DFT results

At the r2SCAN level, Zn3CoTaN4 (space group Pm) shows a density of 6.31 g/cm³, an energy above competing phases of 68 meV/atom, a cohesive energy of 4.44 eV/atom and a states at Fermi level of 0.14 per eV per atom.

At the r2SCAN+rVV10 level, InGaIrS5 (space group Cm) (no spin) shows a density of 5.71 g/cm³ and a cohesive energy of 4.14 eV/atom.

At the r2SCAN+U level, FeF₄ (space group Fdd2, #43) shows a density of 3.64 g/cm³.

According to r2SCAN, AlGe (space group Cmcm, #63) has a density of 4.21 g/cm³, an energy above competing phases of 17 meV/atom, a cohesive energy of 3.72 eV/atom and a states at Fermi level of 0.20 per eV per atom.

According to PBEsol, Na₃Mg₃Hf₆Ta₂N₁₄ (space group R3, #146) has a density of 9.39 g/cm³, an energy above competing phases of 61 meV/atom and a states at Fermi level of 0.14 per eV per atom.

At the r2SCAN level, K3Na2Hf3Ti4Te14 (space group P-3m1) shows a density of 5.69 g/cm³, an energy above competing phases of 41 meV/atom, a cohesive energy of 3.87 eV/atom and a states at Fermi level of 0.41 per eV per atom.

At the r2SCAN+rVV10 level, MgTiTe (space group P3m1, #156) shows a density of 4.02 g/cm³, an energy above competing phases of 121 meV/atom, a cohesive energy of 3.64 eV/atom and a states at Fermi level of 0.16 per eV per atom.

At the r2SCAN level, Au2Si3Bi (space group Cmcm) (no spin) shows a density of 8.55 g/cm³, a cohesive energy of 3.81 eV/atom and a states at Fermi level of 0.204 per eV per atom.

At the r2SCAN level, Ni₂CuC₂ (space group P3̄m1, #164) shows a density of 7.11 g/cm³, an energy above competing phases of 152 meV/atom, a cohesive energy of 5.53 eV/atom and a states at Fermi level of 0.70 per eV per atom.

According to r2SCAN, Zr₃GeO₈ (space group I4̄2m, #121) has a density of 5.97 g/cm³ and a cohesive energy of 6.91 eV/atom.

At the r2SCAN+rVV10 level, Y₂SeF₄ (space group R3̄m, #166) shows a density of 5.58 g/cm³ and a cohesive energy of 6.11 eV/atom.

According to r2SCAN, BaPt5In2 (space group I4/mmm) has a density of 14.68 g/cm³, an energy above competing phases of 305 meV/atom, a cohesive energy of 4.79 eV/atom and a states at Fermi level of 0.27 per eV per atom.

At the r2SCAN level, Ta₁₃Sn₃ (space group Pmmm, #47) shows a density of 15.20 g/cm³, a cohesive energy of 7.17 eV/atom and a states at Fermi level of 0.982 per eV per atom.

At the r2SCAN level, SrCoP (space group I41md) shows a density of 4.76 g/cm³, an energy above competing phases of 197 meV/atom, a cohesive energy of 3.98 eV/atom and a states at Fermi level of 0.06 per eV per atom.

At the r2SCAN+rVV10 level, MoAu5P4 (space group P-1) shows a density of 11.71 g/cm³, an energy above competing phases of 66 meV/atom, a cohesive energy of 4.08 eV/atom and a states at Fermi level of 0.23 per eV per atom.

According to r2SCAN, Ca₃N₂ (space group C2/m, #12) has a density of 2.88 g/cm³, an energy above competing phases of 39 meV/atom and a cohesive energy of 4.08 eV/atom. As measured, Ca3N2 (cubic, Ia-3) has a density of 2.54 g/cm³.

At the r2SCAN+U level, CuMnSbO₄ (space group Imma, #74) shows a density of 5.78 g/cm³, an energy above competing phases of 118 meV/atom and a states at Fermi level of 0.02 per eV per atom.

At the r2SCAN level, AlGe₄N₅ (space group Cmc2₁, #36) shows a density of 4.95 g/cm³ and a cohesive energy of 4.61 eV/atom.

According to r2SCAN, CrN (space group P6̄m2, #187) has a density of 6.46 g/cm³, a cohesive energy of 4.67 eV/atom and a states at Fermi level of 0.364 per eV per atom. As measured, CrN (NaCl type, Fm-3m) has a cohesive energy of 5.14 eV per atom. As measured, CrN (fcc, Fm-3m) has a density of 6.12 g/cm³.

According to r2SCAN+rVV10, ScGaTe₂Se (space group Pnma, #62) has a density of 5.00 g/cm³, an energy above competing phases of 34 meV/atom and a cohesive energy of 4.05 eV/atom.

According to r2SCAN, Ti2AuGa (space group Pmmn) has a density of 9.20 g/cm³, an energy above competing phases of -10 meV/atom, a cohesive energy of 4.42 eV/atom and a states at Fermi level of 0.47 per eV per atom.

According to r2SCAN, HfTa₄C₄As (space group P6₃/mmc, #194) has a density of 13.57 g/cm³, an energy above competing phases of 14 meV/atom, a cohesive energy of 7.92 eV/atom and a states at Fermi level of 0.26 per eV per atom.

At the r2SCAN level, LiAgFeNbO₅ (space group C2, #5) shows a density of 5.21 g/cm³, an energy above competing phases of 56 meV/atom and a cohesive energy of 5.30 eV/atom.

According to r2SCAN, WTc₄ (space group I4/m, #87) has a density of 13.05 g/cm³, an energy above competing phases of 118 meV/atom, a cohesive energy of 6.48 eV/atom and a states at Fermi level of 0.92 per eV per atom.